Al, r2SCAN structure by r2SCAN + Boltzmann transport with a constant mean free path (remark: not checked against measurements) => transverse orbital magnetoresistance Δρ/ρ (averaged over three axes, with field times mean free path at 100 T nm) 0.89 %, transverse orbital magnetoresistance Δρ/ρ (averaged over three axes, with field times mean free path at 1000 T nm) 20 %, longitudinal orbital magnetoresistance Δρ/ρ (averaged over three axes, with field times mean free path at 100 T nm) 0.44 %, longitudinal orbital magnetoresistance Δρ/ρ (averaged over three axes, with field times mean free path at 1000 T nm) 8.3 %
bare W(110) slab, one impact of a neutral 25 eV F atom, incident along the normal, aimed at a point 0.1 Å from the highest W atom, on a line that passes 0.10 Å from W at the top and 1.48 Å from W 2.1 Å below the top, slab at 0 K by r2SCAN molecular dynamics (remark: the pseudopotentials make the closest collision's repulsion too high; one trajectory, not a mean) => greatest depth of the F (below the host's highest atom, negative above it) -1.17 Å, closest approach of the projectile to any W atom 1.18 Å, greatest recoil energy of any of the slab's W atoms 7.81 eV
cubic Ir (No. 225), free-standing (111) slab, 4 nm thick,, 18 atomic layers, 300 K, current along [1-21] by PBEsol + non-self-consistent spin-orbit coupling on rescaled r2SCAN geometries (remark: not checked against measurements; a lower magnetic state may have been missed) => ballistic conductance per width (Fermi level shifted by -0.2 eV) 82.8 G₀/nm, ballistic conductance per width (Fermi level shifted by -0.1 eV) 82.8 G₀/nm, ballistic conductance per width (Fermi level shifted by +0.1 eV) 81.2 G₀/nm, ballistic conductance per width (Fermi level shifted by +0.2 eV) 83.3 G₀/nm
Si_3≡Si• centre near the interface of SiO2 on Si0.75Ge0.25(001) strained to Si, 0.8 Å into the Si0.75Ge0.25 from interface 2, total charge 0, reaction: Si• + HF → Si-F + H by HISS + transition-state theory with a kT/h prefactor (remark: one path at one site in one model; the released atom ends up bonded, not free; not checked against measurements) => log10 of the zero-point-corrected forward rate per second (at 125 °C) -0.7, log10 of the zero-point-corrected forward rate per second (at 400 °C) 5.1
gaseous Ru(O)H, name: hydridooxoruthenium by CCSD(T)//ωB97X-D3(BJ) (remark: not checked against measurements; a ground state's spin is unsure) => adiabatic ionization energy 9.02 eV, adiabatic electron affinity 1.45 eV, anion vertical detachment energy 1.45 eV
non-crystalline SiO2 with 4.1 surface OH groups per square nanometer, reaction O-H* + Ru(cymene)(chd) → O-Ru(cymene)(chd·H)* (Ru(cymene)(chd) = (1,3-cyclohexadiene)(p-cymene)ruthenium) at a full inhibitor layer of bis(dimethylamino)dimethylsilane (bound by SiMe2(NMe2)2 + H* → SiC4H12N* + C2H7N; 2.1 per nm²), less one molecule per cell,, 1.45 nm² cell, gas at 10 Pa by transition-state theory on r2SCAN+rVV10 (remark: not checked against measurements; one patch of a glass that a learned potential made; the product can fall back, so it assumes a further step that takes 1 s; the reference layer relaxed to a lower form; the slab has a lower form; with estimated vibrations) => log10 of the net rate per site in s⁻¹, ignoring competing reactions (150 °C) -14.5, log10 of the net rate per site in s⁻¹, ignoring competing reactions (250 °C) -14.9, log10 of the net rate per site in s⁻¹, ignoring competing reactions (350 °C) -15.1
amorphous InGaZnO4, Zn atom (bonded to 5 O; 3.45 Å from the defect) at interstitial H (charge -1; as a hydroxyl; nearest metals Ga at 2.4 Å, Ga at 2.5 Å, Zn at 2.8 Å, Ga at 2.9 Å and Ga at 3.1 Å) by r2SCAN (remark: not checked against measurements; a learned potential made the glass; metals trap two of the electrons, and in HSE06 such forms are almost never as stable as charge +1; without the cell's charged background, about 0.2 eV higher per unit of positive charge; with the core hole its sign may differ) => initial-state Zn 1s binding-energy shift (relative to its element's mean in the defect-free film) -0.42 eV, initial-state Zn 1s binding-energy shift (relative to the same atom without the defect) -0.46 eV
amorphous 3:1:2 indium-gallium-zinc oxide, O atom (bonded to 3 In; 3.99 Å from the defect) at an O vacancy (charge 0; the missing O was bonded to 2 In, 1 Ga and 1 Zn; nearest metals Ga at 1.5 Å, In at 1.9 Å, Zn at 2.0 Å, In at 2.6 Å and Ga at 3.0 Å) by LAK on r2SCAN geometries (remark: such values missed their lab check; a learned potential made the glass) => quadrupole coupling C_Q of ¹⁷O 4.38 MHz
4H-SiC(0001) with a monolayer of H (one on each outermost Si atom), etch step (*C)3SiH + HF(g) + H2O(g) → (*C)3SiF + H2(g) + H2O(g) (HF replacing H, with H2O as the proton's relay), 0.98 nm² cell by r2SCAN+rVV10 (remark: not checked against measurements; on the hexagonally stacked one of this polytype's two terraces) => co-adsorption energy of both molecules before reaction (negative if bound) -0.66 eV, reaction energy (from the separated reactants to the separated products) -1.39 eV, reaction energy (from the separated reactants to the adsorbed products, before desorption) -1.62 eV, desorption energy of both gaseous products 0.24 eV
N DB with two Si back bonds and one Ga back bond near the Si3N4/Al0.25Ga0.75N interfaces on the polar faces, 1.1 Å into the amorphous Si3N4 from interface 1, the metal face, (0001), of Al0.25Ga0.75N against Si3N4, total charge 0, reaction: N• + H2 → N-H + H by r2SCAN+rVV10 (remark: one path at one site in one model; the released atom ends up bonded, not free; not checked against measurements) => reaction energy (final less initial state) -1.70 eV
thermal atomic layer deposition of Mo on Mo(110) using Mo((CH3)3CN)2Cl2 followed by N2O, doses: 10 Pa for 2 s then 100 Pa for 10 s, with 5 s purges by a mean-field microkinetic model on r2SCAN+rVV10//rev-vdW-DF2 (worse than guessing on published processes) (remark: this model missed its lab check; the model has no sink for the precursor's carbon, so any that stays limits growth; saturation is unsure, as dense layers rebuild the surface; no growth of Mo, with solid C favoured; that may be false, as this functional puts deposition too far uphill) => net Mo growth per cycle (100 °C) 0.00 atoms/nm²
Si substituting for Co at the coincidence interface of Si-terminated CoSi2(111) with Ti(0001), one antisite atom per 0.86 nm², matched at 7:12 surface cells, rotated by 10.9°, Ti strained by -2.2% and -2.2% by r2SCAN (remark: not checked against measurements; an idealized interface, with no sites tried inside the Ti; the partner has distorted; the host has moments that may be an artifact; the interface was relaxed in a higher electronic state) => segregation energy from a substitutional site in bulk CoSi2 (negative if bound) (most stable site) -0.16 eV
near-interfacial V_Si center in a Si4O5N2-on-Si(001) stack, 8.9 Å into the Si from interface 2, at a site bonded to 4 Si by HSE06 (remark: one site in one model; a broken-symmetry spin state) => net spin moment (charge state 0) 0.00 μB, shortest distance across the vacancy, Si-Si (charge state 0) 2.86 Å, largest Hirshfeld spin of one atom, on Si (charge state 0) -0.45 μB
an isolated pair of neutral Ar and Mo atoms, lowest electronic state found, relative to the separate atoms by scalar-relativistic r2SCAN (remark: not checked against measurements) => interaction energy (2 Å apart) 3.223 eV, interaction energy (2.2 Å apart) 1.606 eV, interaction energy (2.4 Å apart) 0.823 eV, interaction energy (2.6 Å apart) 0.433 eV, interaction energy (2.8 Å apart) 0.230 eV, interaction energy (3 Å apart) 0.119 eV
gas-phase dissociative ionization e⁻ + Hacac → acac + H⁺ + 2 e⁻, parent molecule: acetylacetone (enol), acac: the neutral radical of the acetylacetonato ligand by r2SCAN-D4//ωB97X-D3(BJ) => thermochemical threshold energy at 0 K 17.58 eV
β-Si3N4, Ti at an interstitial site, charge +1, spin 3/2, about S6 symmetry, nucleus: Ti with 6 N at 2.43 Å, part of the defect and with the most spin by HSE06 => net spin on the atom (in its Voronoi cell) 2.380 electrons, net s spin on the atom (in its PAW sphere) 0.031 electrons, net p spin on the atom (in its PAW sphere) 0.011 electrons, net d spin on the atom (in its PAW sphere) 2.006 electrons